## Y-Ir-Ga compound Y3Ir2Ga9 (#12)
r²SCAN results
N(E) within ~0.4 eV of EF: 0.240 states/eV per atom

## Y3C2 (P-3m1), (11-20) surface, 7.2 Å film
HSE results
conduction band minimum below the vacuum level: 2.09 eV

## NiSrSiN (#129), (100)-oriented surface, 3.7 Å thick layer
v2-sregTM results
calculated band gap: 0.00 eV

## SrCa2Pd2 (P4/mbm), neutral Ca vacancy, 30-atom cell, from the pure elements
HSE results
remark: doubtful: it includes the strain energy of another functional's geometry
formation enthalpy: 2.07 eV

## Y-Al compound Y2Al (#62), (001)-oriented surface, 4.7 Å thick layer
mBEEF results
work function Φ: 3.18 eV

## Y-Sc-Ga compound Y2ScGa6 (#191)
MACE-MPA-0 (machine-learned potential) results
mean atomic volume: 20.2 Å³ per atom

## Y-Zr-Pd compound Y2ZrPd9 (#123), point defect Y_i^{0}, supercell size: 24 atoms
r²SCAN results
N(E) within ~0.4 eV of EF: 0.199 states/eV per atom

## BaRuV2O8 (barium ruthenium vanadium oxide) (#164), (10-10)-oriented surface, 14.3 Å thick layer
HSE results
work function Φ: 4.63 eV

## Rh2O3(II)-type Fe2O3 (Pbcn), Zn substituting for Fe, 1 in 16
GGA-PBEsol results
remark: doubtful
energy of substitution: 0.03 eV

## ThBrCl (#11)
r2SCAN+D3(BJ) results
remark: doubtful
N(E) within ~0.2 eV of EF: 0.427 states/eV per atom

## Mn-Fe-Co compound MnFe2Co9 (#123)
SevenNet-l3i5 (machine-learned potential) results
ΔEf: 0.10 eV per atom

## delta-Al3Pd2, point defect Fe_Al (11-fold site), site fraction 1/18
HSE results
energy of substitution: 1.68 eV

## ScKSeTe (#160)
HLE17 results
harmonic mean of the directional hole effective masses: 0.438 m0

## Ti-Ta-Nb compound TiTaNb6 (#38), point defect Mn_Nb (site 2 of 4), site fraction 1/24
HSE results
energy of substitution: 1.63 eV

## Co-Pd compound CoPd2 (#12), (100)-oriented surface, 14.5 Å thick layer
GGA-PBEsol results
work function Φ: 4.82 eV

## Hf-Pt-Pd compound Hf2Pt3Pd (#99), (110)-oriented surface, 4.8 Å thick layer
r²SCAN results
surface formation energy: 1.58 J/m²